DFT results

a (100)-oriented WRhNi6 surface in I4/mmm (9.1 Å film) was studied in DFT-PBEsol, where its average nearest-neighbor distance ⟨d_NN⟩ equals 2.417 Å, its slab thickness d between the centres of the outermost atoms equals 7.275 Å and its smallest interatomic separation equals 2.361 Å. Within DFT-r2SCAN, a (101)-oriented Nb3Si2 surface in P4/mbm (9.3 Å film) is found to have an average nearest-neighbor distance ⟨d_NN⟩ of 2.516 Å, a slab thickness d between the centres of the outermost atoms of 8.575 Å and a smallest interatomic separation of 2.368 Å. a (100)-oriented NbPd surface in C2/m (18.1 Å film) was studied in DFT-r2SCAN, where its average nearest-neighbor distance ⟨d_NN⟩ equals 2.684 Å, its slab thickness d between the centres of the outermost atoms equals 15.80 Å and its smallest interatomic separation equals 2.676 Å. a (010)-oriented BaYCuSe3 surface in P21/m (6.1 Å film) was studied in DFT-HSE06, where its average nearest-neighbor distance ⟨d_NN⟩ equals 2.629 Å, its slab thickness d between the centres of the outermost atoms equals 5.231 Å and its smallest interatomic separation equals 2.367 Å. Within DFT-PBEsol, a slab model of the (11-20) surface of MgTi3O6 (about 8 Å thick (on the ordered crystal's own axes), with C for the outermost O) is found to have an average nearest-neighbor distance ⟨d_NN⟩ of 1.837 Å, a thickness t measured between outermost atomic centres of 7.036 Å and a minimum distance d_min from a substitution site to any atom in the rest of the slab of 1.914 Å. Within DFT-r2SCAN, the (100) surface of Ta4Ir in I4/m (10.7 Å film) is found to have an average nearest-neighbor distance ⟨d_NN⟩ of 2.730 Å, a slab thickness d between the centres of the outermost atoms of 9.776 Å and a smallest interatomic separation of 2.672 Å. a (001)-oriented K2CdSnS4 surface in I-42m (10.1 Å film) was studied in DFT-HSE06, where its average nearest-neighbor distance ⟨d_NN⟩ equals 2.613 Å, its slab thickness d between the centres of the outermost atoms equals 9.478 Å and its smallest interatomic separation equals 2.367 Å. The (11-20) surface of Nb3MoAl2C2 in P3m1 (6.1 Å film) was studied in DFT-r2SCAN, where its average nearest-neighbor distance ⟨d_NN⟩ equals 2.221 Å, its slab thickness d between the centres of the outermost atoms equals 4.684 Å and its smallest interatomic separation equals 1.981 Å.